Calculated properties

When diffusion of the interstitial N along the coincidence interface of Al-terminated θ-CuAl2(001) with N-terminated WC-type TaN(0001) (matched at 3:15 surface cells, rotated by 15°, TaN strained by 0.1% and -3.7%) is calculated with r2SCAN meta-GGA (remark: this method missed its lab check; an idealized interface; some host atoms leave their sites in the lowest form), the defect segregation energy, E_seg, from the CuAl2 bulk to the boundary (negative for attraction) is -0.21 eV.